{"formula": "Os4B5", "sg": "P-6m2, hexagonal", "case": "interstitial hydrogen", "xc": "r²SCAN", "binding energy of a single interstitial H atom [eV]": -1.37, "volume change on inserting one H atom [Å^3]": 3.3, "change in total cell magnetisation on addition of one hydrogen atom [μ_B]": 0.00}
{"formula": "Gd2MgNi2", "sg": "P4/mbm, tetragonal", "case": "interstitial hydrogen", "xc": "r²SCAN", "binding energy of a single interstitial H atom [eV]": 0.54, "volume change on inserting one H atom [Å^3]": -1.4, "change in total cell magnetisation on addition of one hydrogen atom [μ_B]": 0.00}
{"formula": "Gd3Y2Pt2Sb", "sg": "I-42m, tetragonal", "case": "interstitial hydrogen", "xc": "r²SCAN", "binding energy of a single interstitial H atom [eV]": 1.15, "volume change on inserting one H atom [Å^3]": 1.2, "change in total cell magnetisation on addition of one hydrogen atom [μ_B]": -0.07}
{"formula": "Ta2NbC3", "sg": "P63/mmc, hexagonal", "case": "interstitial hydrogen", "xc": "r²SCAN", "binding energy of a single interstitial H atom [eV]": -1.27, "volume change on inserting one H atom [Å^3]": 1.9, "change in total cell magnetisation on addition of one hydrogen atom [μ_B]": 0.00}
{"formula": "ScZrNi", "sg": "Fmmm, orthorhombic", "case": "interstitial hydrogen", "xc": "r²SCAN", "binding energy of a single interstitial H atom [eV]": 0.87, "volume change on inserting one H atom [Å^3]": 5.2, "change in total cell magnetisation on addition of one hydrogen atom [μ_B]": 0.00}
{"formula": "YNiAl4", "sg": "Cmcm, orthorhombic", "case": "interstitial hydrogen", "xc": "r²SCAN", "binding energy of a single interstitial H atom [eV]": -0.23, "volume change on inserting one H atom [Å^3]": 2.2, "change in total cell magnetisation on addition of one hydrogen atom [μ_B]": 0.00}
{"formula": "ReOs3B4", "sg": "P-6m2", "case": "interstitial H", "xc": "r²SCAN", "binding energy of a single interstitial H atom [eV]": -1.26, "volume change on inserting one H atom [Å^3]": 2.7, "change in total cell magnetisation on addition of one hydrogen atom [μ_B]": 0.00}
{"formula": "ErCo2B2", "sg": "I4/mmm, tetragonal", "case": "interstitial hydrogen", "xc": "r²SCAN", "remark": "4f moments left out", "binding energy of a single interstitial H atom [eV]": -0.08, "volume change on inserting one H atom [Å^3]": 2.1, "change in total cell magnetisation on addition of one hydrogen atom [μ_B]": 0.00}
{"formula": "TaMoBeB", "sg": "Amm2, orthorhombic", "case": "interstitial hydrogen", "xc": "r²SCAN", "binding energy of a single interstitial H atom [eV]": -0.58, "volume change on inserting one H atom [Å^3]": 2.1, "change in total cell magnetisation on addition of one hydrogen atom [μ_B]": 0.00}
{"formula": "Pd9B", "sg": "Cm, monoclinic", "case": "interstitial hydrogen", "xc": "r²SCAN", "binding energy of a single interstitial H atom [eV]": 0.28, "volume change on inserting one H atom [Å^3]": 2.8, "change in total cell magnetisation on addition of one hydrogen atom [μ_B]": -0.62}
{"formula": "MgZrN2", "sg": "I41/amd, tetragonal", "case": "interstitial hydrogen", "xc": "r²SCAN", "binding energy of a single interstitial H atom [eV]": -1.37, "volume change on inserting one H atom [Å^3]": 2.3, "change in total cell magnetisation on addition of one hydrogen atom [μ_B]": 0.00}
{"formula": "SmOs2Si2", "sg": "I4/mmm, tetragonal", "case": "interstitial hydrogen", "xc": "r²SCAN", "remark": "4f moments left out", "binding energy of a single interstitial H atom [eV]": -0.07, "volume change on inserting one H atom [Å^3]": 1.9, "change in total cell magnetisation on addition of one hydrogen atom [μ_B]": 0.00}
{"formula": "ZrIrAl5", "sg": "P4/mmm, tetragonal", "case": "interstitial hydrogen", "xc": "r²SCAN", "binding energy of a single interstitial H atom [eV]": -0.36, "volume change on inserting one H atom [Å^3]": 2.0, "change in total cell magnetisation on addition of one hydrogen atom [μ_B]": 0.00}
{"formula": "Y5Pd2Bi", "sg": "I4/mcm, tetragonal", "case": "interstitial hydrogen", "xc": "r²SCAN", "binding energy of a single interstitial H atom [eV]": 1.09, "volume change on inserting one H atom [Å^3]": 0.6, "change in total cell magnetisation on addition of one hydrogen atom [μ_B]": 0.00}
{"formula": "BaSrPt", "sg": "R3m, rhombohedral", "case": "interstitial hydrogen", "xc": "r²SCAN", "binding energy of a single interstitial H atom [eV]": 0.37, "volume change on inserting one H atom [Å^3]": -23.9, "change in total cell magnetisation on addition of one hydrogen atom [μ_B]": 0.00}
{"formula": "MgIrGa3", "sg": "Pm-3m, cubic", "case": "interstitial hydrogen", "xc": "r²SCAN", "binding energy of a single interstitial H atom [eV]": 0.13, "volume change on inserting one H atom [Å^3]": 15.6, "change in total cell magnetisation on addition of one hydrogen atom [μ_B]": 0.00}
{"formula": "ScNiB4", "sg": "Cmmm, orthorhombic", "case": "interstitial hydrogen", "xc": "GGA-PBE", "binding energy of a single interstitial H atom [eV]": -1.04, "volume change on inserting one H atom [Å^3]": 2.3, "change in total cell magnetisation on addition of one hydrogen atom [μ_B]": 0.00}
{"formula": "SrLaAl6", "sg": "P-6m2, hexagonal", "case": "interstitial hydrogen", "xc": "r²SCAN", "binding energy of a single interstitial H atom [eV]": 0.26, "volume change on inserting one H atom [Å^3]": -2.2, "change in total cell magnetisation on addition of one hydrogen atom [μ_B]": 0.00}
{"formula": "C15 LaMg2", "sg": "Fd-3m, cubic", "case": "interstitial hydrogen", "xc": "r²SCAN", "binding energy of a single interstitial H atom [eV]": 0.46, "volume change on inserting one H atom [Å^3]": 3.5, "change in total cell magnetisation on addition of one hydrogen atom [μ_B]": 0.00}
{"formula": "Li2BeSiTe4", "sg": "I-4", "case": "interstitial H", "xc": "r²SCAN", "binding energy of a single interstitial H atom [eV]": -0.98, "volume change on inserting one H atom [Å^3]": 22.4, "change in total cell magnetisation on addition of one hydrogen atom [μ_B]": 1}
{"formula": "GdCu4Al8", "sg": "I4/mmm, tetragonal", "case": "interstitial hydrogen", "xc": "r²SCAN", "binding energy of a single interstitial H atom [eV]": -0.71, "volume change on inserting one H atom [Å^3]": 2.6, "change in total cell magnetisation on addition of one hydrogen atom [μ_B]": 14.54}
{"formula": "TmRh3B2", "sg": "P6/mmm", "case": "interstitial H", "xc": "r²SCAN", "remark": "4f moments left out", "binding energy of a single interstitial H atom [eV]": -0.42, "volume change on inserting one H atom [Å^3]": 3.1, "change in total cell magnetisation on addition of one hydrogen atom [μ_B]": 0.00}
{"formula": "Ho2MgNi2", "sg": "P4/mbm", "case": "interstitial H", "xc": "r²SCAN", "remark": "4f moments left out", "binding energy of a single interstitial H atom [eV]": 0.58, "volume change on inserting one H atom [Å^3]": -1.3, "change in total cell magnetisation on addition of one hydrogen atom [μ_B]": 0.00}
{"formula": "LaNiCu4", "sg": "Cmmm, orthorhombic", "case": "interstitial hydrogen", "xc": "r²SCAN", "binding energy of a single interstitial H atom [eV]": 0.22, "volume change on inserting one H atom [Å^3]": 2.6, "change in total cell magnetisation on addition of one hydrogen atom [μ_B]": 0.00}